Computed values

orthorhombic Ti2W3 (Fmmm), (010) in-plane biaxial strain of -0.75% by r2SCAN → density of states N(E) averaged over approximately E_F ± 0.2 eV 1.043 states/eV per atom, strain energy per atom 1.932 meV atom⁻¹, average of the two in-plane principal stresses (tension taken as positive) -2.714 GPa
tetragonal KIn2CP (P4mm), (110) in-plane biaxial strain of -1.5% by PBE (remark: doubtful) → density of states N(E) averaged over approximately E_F ± 0.2 eV 0.154 states/eV per atom
Pb2SiGe3 (Cm) by SCAN → density of states N(E) averaged over approximately E_F ± 0.2 eV 0.098 states/eV per atom
trigonal AuCuIn (P3m1) by r2SCAN → density of states N(E) averaged over approximately E_F ± 0.2 eV 0.304 states/eV per atom, average Fermi velocity 10.45 10⁵ m/s
TiVSnS6, sheet by PBE → density of states N(E) averaged over approximately E_F ± 0.2 eV 0.456 states/eV per atom
orthorhombic TiNbO4 (Imm2) by revPBE → density of states N(E) averaged over approximately E_F ± 0.2 eV 0.566 states/eV per atom, spin polarization ratio near the Fermi energy 63.62 %, maximum site-projected spin moment 0.416 Bohr magnetons
monoclinic ordered HfSi0.5Ge0.5 (C2/m) by WC → density of states N(E) averaged over approximately E_F ± 0.2 eV 0.422 states/eV per atom, average Fermi velocity 5.066 10⁵ m/s
monoclinic Cu2NiSn (Pm), +0.5% uniaxial strain parallel to [100] by PBE → density of states N(E) averaged over approximately E_F ± 0.2 eV 0.489 states/eV per atom
monoclinic MnFeCoNi (P2/m), -2.25% (001) biaxial strain, out-of-plane dimension fixed by PBE → density of states N(E) averaged over approximately E_F ± 0.2 eV 1.524 states/eV per atom, average Fermi velocity 2.253 10⁵ m/s, spin polarization ratio near the Fermi energy 8.23 %, maximum site-projected spin moment 1.906 Bohr magnetons, average of the two in-plane principal stresses (tension taken as positive) -9.154 GPa
AgCu2Al (P-6m2) by LDA (remark: doubtful) → density of states N(E) averaged over approximately E_F ± 0.2 eV 0.203 states/eV per atom
NbTe2, sheet by PBEsol → density of states N(E) averaged over approximately E_F ± 0.2 eV 1.160 states/eV per atom, mean 2D Young's modulus 37.71 N/m
orthorhombic ordered Hf0.5Ti0.5Si (Cmmm) by PBEsol → density of states N(E) averaged over approximately E_F ± 0.2 eV 0.476 states/eV per atom
A15 Nb3Sb, +1.6% uniaxial strain parallel to [001] by PBE (remark: doubtful) → density of states N(E) averaged over approximately E_F ± 0.2 eV 0.494 states/eV per atom
Sr2ZrRuO6 (P4/mmm), at 8 GPa by r2SCAN+rVV10 (remark: doubtful) → density of states N(E) averaged over approximately E_F ± 0.2 eV 0.194 states/eV per atom, maximum site-projected spin moment 1.458 Bohr magnetons
Ta4WC5 (R-3m), +1.5% biaxial strain in the (0001) plane by PBE → density of states N(E) averaged over approximately E_F ± 0.2 eV 0.360 states/eV per atom, strain energy per atom 8.636 meV atom⁻¹, average of the two in-plane principal stresses (tension taken as positive) 8.504 GPa
Nb3VC2N2 (R3m) by optB86b-vdW → density of states N(E) averaged over approximately E_F ± 0.2 eV 0.529 states/eV per atom